Cl_O defect in a-In-Ga-Zn-O with a cation ratio of In:Ga:Zn = 1:1:2, on O site, pre-defect bond distances 1.88 Å to Ga and 2.02/2.07/2.08 Å to Zn by r2SCAN (remark: a learned potential made the glass; not checked against measurements; one site in one model; one of its charges may have a lower form; may include the glass's own relaxation; in a larger cell the conduction band may take its electrons) => transition level ε(+/-) measured down from the CBM -1.44 eV
monoclinic Ga2O3, Hf–Li defect pair (Hf_Ga–Li_Ga), most stable configuration of each charge state by DD-r2SCAN (remark: not checked against measurements) => relaxation volume ΔV_rel of the 0 charge state 10.7 Å^3
F on O's site in amorphous In-Ga-Zn oxide (In:Ga:Zn = 2:3:1), at an O site originally bonded to Ga at 1.86 Å, Ga at 1.87 Å, In at 2.30 Å by HSE06 (relaxed in HSE06) (remark: a learned potential made the glass; not checked against measurements; one site in one model; includes a lasting rearrangement of the glass) => Fermi level, counted upwards from the conduction band minimum, at which the ion takes two electrons and parts into a neutral O vacancy and a distant ion (charge +1) 0.61 eV
fourth transition state in the aqueous cleavage of the In-P bond of In(OH)2(H2O)-PH2 (a cluster model of InP) by acetic acid, 3 further explicit waters, etchant at 1 mol/L, a path on which the metal first binds the new group; at this point: In-O breaks by ωB97M-V/SMD//B3LYP-D4 => Wiberg index of the scissile In–P bond to the leaving group 0.49, IAO charge on the central In atom 1.45 e, q_IAO(leaving P) 0.22 e
regular Al–O bond, near-interface, Al2SiO5 on GaN(0001), 1.4 Å into the amorphous Al2SiO5 from interface 1, the Ga face, (0001), of GaN against Al2SiO5, total charge 0, reaction: among the atoms of Al-O + HF, a step that breaks O-H, O-Al, O-Al, Al-F, Al-O and Al-F and forms O-H, Al-O, Al-F and Al-O by r2SCAN (remark: one path at one site in one model; a more direct path may be much lower; an end point may not be fully relaxed; more than one step, with one saddle converged; the path dips below its end; not checked against measurements) => energy of the transition state relative to the final state 0.68 eV
ordered Sc0.125Al0.875N (space group #8), K-for-Sc substitution (K_Sc), ordered alloy, at the chemical-potential limit that minimizes the defect formation energy, μ_K = 0 eV and μ_Sc = -3.33 eV referenced to the elements by r2SCAN with HSE06 band edges (remark: the host itself is unstable; the chemical potentials are unsure; not converged with the cell's size; not checked against measurements) => formation energy at the VBM for charge state -2 10.84 eV
initially clean TiN(100) with 5.6 Cl atoms added per nm², recoil ejection of TiCl from the surface, entire TiCl fragment knocked perpendicularly away from the surface, initially held by 5 Ti–N bonds with its Ti atom 2.25 Å lower than the highest atom, lateral cell area 0.71 nm², 0 K by PBEsol on r2SCAN geometries (remark: not checked against measurements) => frozen-fragment dissociation energy for loss of neutral TiCl 9.08 eV
a-In-Zn-O (cation ratio In:Zn = 2:1), In atom (bonded to 6 O at 2.12 to 2.25 Å), pristine structure from quench run 8 by HSE06 on r2SCAN geometries (remark: such values missed their lab check, which had only other elements; a learned potential made the glass) => C_Q(¹¹⁵In) 126 MHz
Cl-terminated Ge(100)-(2×1), one Cl per dimer atom, after substituting F for 0.8 Cl per nm², reaction Cl(surface) + HF(g) → F(surface) + HCl(g), surface area of 1.28 nm² per cell by RPBE//r2SCAN+rVV10 (remark: r2SCAN+rVV10 missed its lab check on metals) => avg. reaction energy, zero to current coverage 0.27 eV
Ni3Si (space group #221), L12-ordered, fully relaxed [110] tensile test by r2SCAN (remark: past the first instability in r2SCAN) => tensile Cauchy stress σ at a strain of 5% 11.8 GPa, tensile Cauchy stress σ at a strain of 7.5% 14.7 GPa, tensile Cauchy stress σ at a strain of 8.1% 15.2 GPa, tensile Cauchy stress σ at a strain of 8.8% 15.4 GPa, tensile Cauchy stress σ at a strain of 9.3% 15.5 GPa, tensile Cauchy stress σ at a strain of 10% 15.4 GPa
perovskite BaZrO3 with 1 In for Zr and 1 F for O in 8 formula units, lowest arrangement found, stress-free, space group Pm, pseudocubic axes a ≤ b ≤ c, single domain at 0 K and fixed strain by PBEsol (remark: the same calculation in r2SCAN+rVV10 missed its lab check; the cell is polar, so this may be a frozen ferroelectric's response; its symmetry isn't settled) => mean static relative permittivity 45.5, static relative permittivity along the a axis 44.3, static permittivity εb 41.0, static εr along c 51.2
Fe adatom at a close-packed Nb(110) step by transition-state theory on r2SCAN+rVV10 with PBEsol's prefactor (remark: this method missed its lab check on barriers; the adatom is metastable, as it's lower once it enters or rearranges the surface; the slab's magnetism may be an artefact) => k_terrace per path for hopping (T = 25 °C) 4.6e+07 s⁻¹, k_terrace per path for hopping (T = 100 °C) 3.9e+08 s⁻¹, k_terrace per path for hopping (T = 250 °C) 4.5e+09 s⁻¹, k_terrace per path for hopping (T = 400 °C) 1.7e+10 s⁻¹
hydroxyl-terminated α-Al2O3(0001) at a bridging OH coverage of 15.3 nm⁻², O atom (in a molecule with no bond to the surface; bonded to C and Si; accepting an H bond from O; one of 3 alike) of intact adsorbed SiPh(OMe)3, adsorbate coverage of 0.73 per nm² by PBEsol ΔSCF on r2SCAN+rVV10 geometries (remark: its lab check passed, but had no case like this) => O 1s core-level binding energy (CLBE, from the surface's pre-adsorption vacuum level, aligned to one measured peak) 537.51 eV, O 1s relative binding energy (substrate line set to zero) 3.17 eV
HCHO* → HCO* + H* on Cp-precovered Ir(111) (1.9 Cp/nm²), in-plane cell area 1.61 nm² by harmonic transition-state theory on RPBE//rev-vdW-DF2 (remark: the layer has a lower arrangement that the search missed; any barrier to entering the layer is left out; the saddle is mainly another motion than the bond's breaking) => log10 of the reactive uptake coefficient at 300 °C, excluding site blocking by the layer -4.2
ferroelectric SrBi2Ta2O9, P-for-O substitution (P_O), Wyckoff site 8b, coordination number 1 with Ta ligands, mean distance 1.89 Å, optimal growth conditions for this dopant, elemental-referenced chemical potentials -3.95 eV (P) and -2.25 eV (O) by r2SCAN with HSE06 band edges (remark: an unsure finite-size correction; not checked against measurements) => formation energy at the VBM for charge state +7 -15.64 eV, formation energy (EF = Eg/2) -2.46 eV
GeO2 in the amorphous state, reaction Ge-O + NH3 → Ge-NH2 + H-O of one molecule with one Ge-O bond, bond length 1.76 Å at the one typical bond chosen, Ge–O bonds of the attacked Ge 1.76, 1.76, 1.76, 1.77 Å, leaving O with 2 Ge neighbours at an angle of 126° to the bond by r2SCAN+rVV10 (remark: barely checked against measurements; a learned potential made the glass; probably about 0.2 eV too low, to judge by coupled cluster on molecules; the highest of 2 saddles; includes a lasting rearrangement of the glass; a higher saddle may lie on the way) => transition-state energy relative to the gas-phase molecule and pristine glass 0.79 eV
amorphous indium gallium zinc oxide with an atomic ratio of In:Ga:Zn = 2:1:3, 12 O atoms (those within 4 Å of the defect) at interstitial H (charge -1; as H on metal; nearest metals In at 1.8 Å, Ga at 1.9 Å, Zn at 2.5 Å, Zn at 3.2 Å and In at 3.3 Å) by r2SCAN (remark: not checked against measurements; a learned potential made the glass; usually not the lowest form at this charge; includes a lasting rearrangement of the glass; without the cell's charged background, about 0.2 eV higher per unit of positive charge) => mean O 1s binding energy shift in the initial-state approximation, relative to the same atoms without the defect -0.11 eV
a-Ga-Zn-O (cation ratio Ga:Zn = 1:5), O atom (bonded to 4 Zn; 3.06 Å from the defect) at an O vacancy (charge +2; the missing O was bonded to 2 Ga and 1 Zn; nearest metals Zn at 2.3 Å, Ga at 2.9 Å, Ga at 2.9 Å, Zn at 3.0 Å and Zn at 3.2 Å) by r2SCAN (remark: not checked against measurements; a learned potential made the glass; includes a lasting rearrangement of the glass; without the cell's charged background, about 0.2 eV higher per unit of positive charge; with the core hole its sign may differ) => initial-state O 1s core-level binding energy shift relative to the O average in the defect-free film 0.20 eV, O 1s binding energy shift in the initial-state approximation, relative to the same atom without the defect 0.05 eV
a-In-Zn-O (cation ratio In:Zn = 1:3), O atom (bonded to 1 In and 3 Zn; 3.51 Å from the defect) at an O vacancy with one H 2.4 Å away (charge -1; as H on metal; the missing O was bonded to 1 In and 3 Zn; the metals nearest to the vacant site are In at 1.7 Å, Zn at 1.8 Å, Zn at 2.0 Å, Zn at 2.3 Å and In at 3.3 Å) by HSE06 on r2SCAN geometries (remark: such values missed their lab check; a learned potential made the glass; it may ionize in a larger cell; metals trap two of the electrons, and in HSE06 such forms are almost never as stable as charge +1) => NQCC C_Q for ¹⁷O 2.35 MHz
ordered Mg0.25Zn0.75Se (space group #215), Co-for-Zn substitution (Co_Zn), ordered alloy by r2SCAN with HSE06 band edges (remark: such peaks were too low in GaN; this method missed its lab check on levels) => photoluminescence peak energy for radiative recombination of a valence-band hole with the defect in charge state -1 2.24 eV
reaction SiH3CH3* → CH3* + SiH3* on Si-terminated tetragonal MoSi2(112) precovered with 3.6 (Cp) per nm², in-plane cell area 1.65 nm² by rev-vdW-DF2 (remark: the barrier may be too high, as the path starts above the reactants' lowest state; the layer rearranges into a higher form than its reference, and a lower one may exist; the search may have missed a lower arrangement of the layer) => TS C···Si distance (bond cleavage) 2.15 Å, rigid-slab imaginary frequency at the first-order saddle point, given as a positive number 319 cm⁻¹, total net Bader charge of the adsorbed species in the TS geometry -0.26 e, ΔE_ZPE‡ for the forward reaction -0.08 eV
W (space group Im-3m), (311) surface, unreconstructed, vicinal to (211) by r2SCAN+rVV10 on rescaled PBEsol geometries (remark: not checked against measurements) => surface energy per unit area 4.36 J/m2 [expt.: W (Im-3m): mean surface energy 2.765 J/m²]
H diffusion along the coincidence interface of W(001) with TiN(001), near-coincidence 8:9 cell, rotated through 45°, TiN layer under -0.2% and -0.2% in-plane strain by PBEsol (remark: the same calculation in r2SCAN missed its lab check; an idealized interface) => energy penalty for substitutional occupancy by H relative to its most stable state there 0.29 eV, energy penalty for interstitial occupancy by H relative to its most stable state there 0.00 eV
hydroxylated α-cristobalite SiO2(101) (single silanols, 4.9 OH/nm²), band of the Si-O stretch of O bonded to Hf and Si (mixed with the Hf-O stretch of O bonded to Hf and Si; motion of the slab's own bonds; one mode per cell) at the reacting site after the step O-Hf(C5H5)(OH)2* + H2O → O-Hf(OH)3* + CpH (earlier: HfCp(NMe2)3 binds at O-H and loses NMe2 as HNMe2, then H2O replaces the grafted group's NMe2 with OH, releasing HNMe2 (twice)), in-plane cell area of 1.6 nm² by PBEsol (remark: the product may have lower forms) => d_avg of the bonds involved in the stretching mode 1.615 Å
CaF2 (space group #225), Na–F defect pair (Na_Ca–F_i), charge 0, Cs symmetry, local vibrational mode: the 2nd highest of 3, mainly a stretch of Ca-F by r2SCAN (remark: the structure may be metastable in r2SCAN; the structure changed as it relaxed; may lie within the host's longitudinal optical band) => fraction of the mode's kinetic energy localized on the defect's F atom 0.41, mode KE fraction on one Ca (2.29 Å from defect F) 0.15, mode kinetic energy fraction on F at 1.76 Å from the defect's F 0.09, mode kinetic energy fraction on F at 1.69 Å from the defect's F 0.09, fraction of the mode's kinetic energy localized on the defect's Na atom 0.02, tilt of the defect F atom's oscillation direction away from ⟨110⟩ 1 deg
amorphous indium gallium zinc oxide with an atomic ratio of In:Ga:Zn = 1:4:1, O atom (of a hydroxyl; neighbours Ga at 1.98 Å (which has 5 O), In at 2.29 Å (6 O); H at 0.966 Å; 0.97 Å from the defect) at interstitial H (charge -1; as a hydroxyl; nearest metals Ga at 2.4 Å, Ga at 2.4 Å, Ga at 2.5 Å, In at 2.6 Å and Ga at 2.8 Å) by r2SCAN (remark: such values missed their lab check; a learned potential made the glass; metals trap two of the electrons, and in HSE06 such forms are almost never as stable as charge +1; includes a lasting rearrangement of the glass) => NQCC C_Q for ¹⁷O -6.79 MHz, electric field gradient asymmetry parameter 0.55
4H-SiC (space group #186), C–S defect pair (C_Si–S_C), 4H polytype, charge +1, spin 1/2, on the hexagonal site of C and the quasi-cubic site of Si, about Cs symmetry, nucleus: C with 3 C at 1.56 to 1.58 Å, part of the defect and with the most spin by r2SCAN on HSE06 geometries => atomic spin population (Voronoi partitioning) 0.564 electrons
heavily magnesium-doped AlAs (F-43m, 1.4×10²¹ dopant atoms/cm³ on 6.25% of the aluminum sites), regularly spaced neutral dopants, constrained to the pristine r2SCAN cell, no SO coupling by r2SCAN (remark: not checked against measurements) => number of valence-band holes per acceptor 1
initially bare MgO(100), after replacing 5.7 O per nm² by 2 Br each, 1.41 nm² cell by rev-vdW-DF2//r2SCAN+rVV10 (remark: a rebuilt layer, which a real surface needn't reach) => vacuum level shift relative to the unmodified surface, referenced to the electrostatic potential deep in the slab 2.23 eV
the aqueous cleavage of the Si-Si bond of Si(NH2)3-SiH3 (a cluster model of silicon-rich nitride) by HF2⁻, 3 further explicit waters, etchant at 1 mol/L, associative path by LC-ωPBE-D3(BJ)/SMD//B3LYP-D4 (remark: this method missed its lab check) => ΔGRC relative to isolated reactants (T = 25 °C) 21.8 kJ mol⁻¹, ΔG‡(TS1) vs. separated reactants (Si–F formation, 25 °C) 31.2 kJ mol⁻¹, Gibbs energy change from the separated reactants to the first intermediate (adduct) at 25 °C -19.6 kJ mol⁻¹, Gibbs energy of the Si–F bond-forming transition state (TS2) at 25 °C measured from the reactants at infinite separation 47.5 kJ mol⁻¹, relative free energy at 25 °C of the adduct formed as the second intermediate, with the sum of the isolated reactants set to zero 16.3 kJ mol⁻¹, ΔG of the third saddle point relative to separated reactants, breaking of the Si-Si bond, 25 °C 52.2 kJ mol⁻¹
molybdenum interstitial in amorphous Y2O3, charge state q = 0, lowest-energy site per supercell, averaged over supercells by PBEsol on r2SCAN geometries (remark: not checked against measurements; a learned potential made the glass; the glass settled further in some cells; this method may prefer other sites) => formation energy in the Mo-rich limit (bulk Mo reference) 3.84 eV, solution energy referenced to the isolated Mo atom -3.27 eV
interstitial Cl in amorphous In-Ga-Zn-O with an In:Ga:Zn atomic ratio of 1:2:1, at a site where it is a chloride anion at net charge -1, Cl bound to neighboring Ga at 2.39 Å and Zn at 2.43 Å, electron chemical potential at the CBM, μ_Cl = ½μ(Cl2) by HSE06 (relaxed in HSE06) (remark: a learned potential made the glass; not checked against measurements; one site in one model; includes a lasting rearrangement of the glass) => E_f (q = -1) -0.78 eV